DFT results

Within r²SCAN and r²SCAN+rVV10, orthorhombic Ge2O3(SO4) (space group Pmn21) is found to have a static dielectric constant of 5.